Computed values

* (010) Ca1 Ga4 surface (C2/m, #12), 12.1 Å thick: HSE06 work function 3.89 eV
* (010) Ir1 P2 surface (P21/c, #14), 14.5 Å thick: LDA work function 5.28 eV
* Ca2Au2Al, (100) film, about 15 Å thick (on the ordered crystal's own axes), with Cu for the outermost Au: HSE06 work function 2.63 eV
* (100) Nb1 W2 surface (Cmmm, #65), 6.4 Å thick: HSE06 work function 4.05 eV
* (110) Ga1 Mo1 Ta2 surface (P4/mmm, #123), 7.0 Å thick: r2SCAN work function 4.96 eV
* (0001) Al1 Fe3 surface (P63/mmc, #194), 10.3 Å thick: PBEsol work function 4.95 eV
* (100) Cu1 P1 Si1 Zr1 surface (P4/nmm, #129), 5.3 Å thick: PBEsol work function 4.72 eV
* NiAu (P4/nmm), (001) surface, 13.9 Å film: optPBE-vdW work function 5.17 eV
* (100) La1 Ni1 O4 Sr1 surface (I4mm, #107), 7.6 Å thick: r2SCAN (remark: doubtful) work function 3.37 eV
* (100) Ga1 Rh3 surface (Pmmn, #59), 4.4 Å thick: r2SCAN+SOC work function 4.83 eV
* (110) C1 Hf2 Ni1 surface (Cmcm, #63), 13.1 Å thick: PBEsol work function 3.46 eV
* In3 Pt1 Sn2 Y3, (10-10)-oriented film, ~13 Å thick, indexed on the ordered crystal's axes: PBEsol work function 3.53 eV
* (100) Bi2 Hg1 Sn2 surface (P4/mbm, #127), 12.9 Å thick: HISS+SOC (remark: doubtful) work function 4.11 eV
* (001) Nb10 Ti1 surface (C2/m, #12), 18.5 Å thick: HSE06 work function 3.65 eV
* (001) Ge1 Nb1 surface (P213, #198), 15.3 Å thick: OFR2 work function 4.07 eV
* (100) Pd1 Ta1 surface (P4/nmm, #129), 8.2 Å thick: WC work function 3.80 eV
* (100) Ga2 Ir1 La5 surface (Pbam, #55), 19.8 Å thick: r2SCAN work function 2.44 eV
* Se6 Ti1 V2, atomically thin sheet: PBEsol work function 5.17 eV
* Ru2GeSi (Fm-3m), (110) surface, 6.3 Å film: r2SCAN work function 4.80 eV
* Co1 In2, (101)-oriented film, thickness of about 8 Å, with substitution of the outermost Co by Ni: r2SCAN (remark: doubtful: the cells may be in different spin or electronic states, so their differences needn't come from the stated change) work function 4.48 eV
* (001) Hf1 Rh1 Si1 surface (Pnma, #62), 11.1 Å thick: PBEsol work function 3.85 eV
* (101) Lu1 Pb2 surface (I4/mmm, #139), 10.9 Å thick: MS-B86bl work function 3.60 eV
* B1 Mo1 Ta1, (001)-oriented film, ~8 Å thick, indexed on the ordered crystal's axes, outermost Mo replaced by W: r2SCAN work function 3.88 eV
* Nb1 Ru3, (0001)-oriented film, thickness of about 9 Å, with substitution of the outermost Ru by Co: PBEsol work function 4.54 eV
* (100) Ge2 Mg1 Sr1 Zn1 surface (I-4m2, #119), 8.8 Å thick: r2SCAN+SOC work function 3.29 eV
* Au2 Ca4 Sr1, (001)-oriented film, ~8 Å thick, indexed on the ordered crystal's axes: MS-PBEl work function 2.48 eV
* (100) Ge1 Mn5 surface (Cmmm, #65), 3.7 Å thick: r2SCAN (remark: doubtful) work function 4.27 eV
* (110) In1 P1 Sr1 surface (P4/nmm, #129), 9.1 Å thick: TASK work function 3.51 eV
* (001) Ba1 Pd1 Sr2 surface (Cmcm, #63), 20.7 Å thick: HSE06 work function 2.43 eV
* (010) In1 O4 W1 surface (Cmmm, #65), 14.1 Å thick: HSEsol work function 4.41 eV
* YHf2N3, (11-20) film, about 10 Å thick (on the ordered crystal's own axes), with La for the outermost Y: PBEsol work function 2.68 eV
* (100) Pd1 Si3 Sr1 surface (I4mm, #107), 6.4 Å thick: HSEsol work function 3.90 eV